compound; space group; theory; rigidity modulus [GPa]; modulus of elasticity [GPa]
rhombohedral TiSc2B4O; R-3m; r2SCAN meta-GGA; 196; 450
hexagonal VNb3N4; P-6m2; r2SCAN meta-GGA; 232; 563
Ti2ReSi6; C222; r2SCAN meta-GGA; 151; 355
monoclinic SnTi2Cu3Na6O12; C2/m; r2SCAN+U; 65; 163
tetragonal Ta3N4; I4/mmm; r2SCAN+rVV10; 202; 503
Sc5Ti3N8; R-3m; r2SCAN meta-GGA; 189; 450
cubic Ga2NiLi; Fm-3m; r2SCAN+rVV10; 58; 149
tetragonal PbPd2Dy2; P4/mbm; r2SCAN meta-GGA; 30; 82
Dy3Fe2B10; P2/m; r2SCAN meta-GGA; 167; 386
orthorhombic Pd3La2Si5; Ibam; r2SCAN meta-GGA; 67; 171
trigonal Mo2SiSe2S4; P-3m1; r2SCAN+rVV10; 36; 87
cubic Mo2O3; Ia-3; r2SCAN+U; 60; 162
hexagonal TiMnS2; P-6m2; r2SCAN meta-GGA; 39; 104
rhombohedral Mg9ScN2; R3m; r2SCAN meta-GGA; 35; 87
hexagonal MoNiN2; P63/mmc; r2SCAN meta-GGA; 155; 394
WAs2Te2; P3m1; r2SCAN+rVV10; 21; 52
cubic Cu3BS4; P-43m; r2SCAN meta-GGA; 51; 132
cubic WV3; Fm-3m; r2SCAN meta-GGA; 54; 148
orthorhombic BiInCs3As; Ima2; r2SCAN+rVV10; 6; 16
Li6Mg2Ta5Sb5O30; P1; r2SCAN meta-GGA; 107; 258
tetragonal PbPt2Dy2; P4/mbm; r2SCAN meta-GGA; 39; 105
cubic SnCrVSc; F-43m; r2SCAN meta-GGA; 60; 148
tetragonal Ga2Ru4MnGe6; I4122; r2SCAN meta-GGA; 79; 203
ScIr2Al; Fm-3m; r2SCAN meta-GGA; 120; 303
Hf2Pt2InSb; I-42d; r2SCAN meta-GGA; 68; 177
orthorhombic Ag3AsS4; Pmn21; r2SCAN meta-GGA; 12; 34
TlAlGe2O6; I41/a; r2SCAN meta-GGA; 20; 52
tetragonal BiLaSr4Te4; I4/m; r2SCAN meta-GGA; 24; 58
rhombohedral Pb3Sb4O9; R3c; r2SCAN meta-GGA; 12; 30
tetragonal Al5CuW8; P4/mmm; r2SCAN meta-GGA; 93; 244
monoclinic AlGaZnSiN4; Pc; r2SCAN+rVV10; 124; 311
rhombohedral Zr7Ba2O16; R-3; r2SCAN meta-GGA; 86; 224